r2SCAN+rVV10 run on Tl3TaSe4 [I-43m] finished: calculated density = 7.55 g/cm^3, energy relative to competing phases = -40 meV atom⁻¹, energy of cohesion = 3.95 eV atom⁻¹
r2SCAN+rVV10 run on Li3Pd4 [R-3] finished: calculated density = 8.03 g/cm^3, energy relative to competing phases = 45 meV atom⁻¹, energy of cohesion = 3.55 eV atom⁻¹, DOS(EF) = 0.40 per eV per atom
DFT (r2SCAN) run on RbThF5 [P21/c] finished: calculated density = 6.03 g/cm^3, energy relative to competing phases = 1 meV atom⁻¹, energy of cohesion = 5.66 eV atom⁻¹
DFT (r2SCAN) run on Ca2GaSi3 [Imm2] finished: calculated density = 3.14 g/cm^3, energy relative to competing phases = 18 meV atom⁻¹, energy of cohesion = 3.97 eV atom⁻¹, DOS(EF) = 0.30 per eV per atom
DFT (r2SCAN) run on PuFeAl [P-62m] finished: calculated density = 9.86 g/cm^3, energy relative to competing phases = 112 meV atom⁻¹, energy of cohesion = 4.01 eV atom⁻¹, DOS(EF) = 1.09 per eV per atom
DFT (r2SCAN) run on Ho3Fe4Ge4 [Immm] finished: calculated density = 8.74 g/cm^3, energy relative to competing phases = 38 meV atom⁻¹, DOS(EF) = 0.53 per eV per atom
DFT (r2SCAN) run on NaCl-type NpN finished: calculated density = 13.63 g/cm^3, energy of cohesion = 6.13 eV atom⁻¹ [experiment: density = 14.2 g/cm³ (X-ray density)]
DFT (r2SCAN) run on Y3Rh2Cu [P-3m1] finished: calculated density = 7.33 g/cm^3, energy relative to competing phases = 16 meV atom⁻¹, energy of cohesion = 5.19 eV atom⁻¹, DOS(EF) = 0.47 per eV per atom